Sc2NbGe2 in P4/mbm was studied in r2SCAN meta-GGA, where its net moment equals 0.0 μB per atom.
Within r2SCAN meta-GGA, LaGaAl in C2/m, no. 12 is found to have a field gradient Vzz (La) of 9.85 ×10²¹ V/m², a field gradient's asymmetry (La) of 0.31, a quadrupole coupling size (La) of 49.1 MHz, a highest NQR line (La) of 10.4 MHz, a field gradient Vzz (Ga) of 4.36 ×10²¹ V/m² and a field gradient's asymmetry (Ga) of 0.27.
Within r2SCAN+U+rVV10, MnPa6Cl15 in Fmm2, no. 42 is found to have a hole mass (along a) of 0.44 m_e.
KCrSe2 in R-3m was studied in r2SCAN meta-GGA, where its mean Bader charge (K) equals 0.78 e, its mean Bader charge (Cr) equals 1.29 e and its mean Bader charge (Se) equals -1.04 e.
DyMgAg in P-62m, no. 189 was studied in r2SCAN meta-GGA, where its width of hyperbolic range equals 0.00 eV and its mean interband ε2 from 800 to 2500 nm equals 40.
BaPtSn4 in Cmcm was studied in r2SCAN meta-GGA, where its states at the Fermi level per eV per atom of its element (Ba 5d) equals 0.32, its states at the Fermi level per eV per atom of its element (Pt 5d) equals 0.25, its states at the Fermi level per eV per atom of its element (Sn 5s) equals 0.087 and its states at the Fermi level per eV per atom of its element (Sn 5p) equals 0.43.
Within r2SCAN meta-GGA, Ta2MnCoIr2Zn2 in P-4m2 is found to have a site moments (Ta) of -0.12 μB, a site moments (Mn) of 3.50 μB and a site moments (Co) of -1.68 μB.
CaYMo2O8 in I-4, no. 82 was studied in r2SCAN+U, where its Neel temperature equals 3.3 K, its mean field temperature equals 7.0 K and its Curie Weiss temperature equals -4.3 K.